Computed values

Q: What does r2SCAN+rVV10 give for tetragonal LiTlCl4 (I-4, No. 82)?
A: The formation enthalpy is -1.28 eV per atom.

Task: estimate the r2SCAN meta-GGA result for monoclinic Mg7Zn2Te3O18 (C2/c, No. 15).
Answer: net spin moment 0.00 μB per atom

Task: estimate the r2SCAN meta-GGA result for tetragonal LuPaO4 (I41/amd, No. 141) (NM calculation).
Answer: density ρ 10.37 g/cm^3 and E_coh per atom 7.66 eV per atom

Q: What does r2SCAN meta-GGA give for Rb3PdF5 (P4/mbm)?
A: The V/N is 19.6 A^3/atom.

Task: estimate the HSE06 hybrid DFT result for Na5Li4Ta3S12 (I-42m).
Answer: V/N 25.0 A^3/atom

Task: estimate the r2SCAN+U result for orthorhombic cobalt(III) oxyhydroxide (Pmn21, No. 31) (NM calculation).
Answer: density ρ 5.58 g/cm^3
Experiment gives CoO(OH) (heterogenite, R-3m) a density of 4.931 g/cm³ (calculated from X-ray cell).

Q: What does r2SCAN meta-GGA give for tetragonal ordered Zr0.5Ti1.5As (I4/mmm, No. 139)?
A: The formation enthalpy is -0.99 eV per atom.

Task: estimate the r2SCAN meta-GGA result for trigonal Ta3MoC4 (P3m1, No. 156).
Answer: formation enthalpy -0.47 eV per atom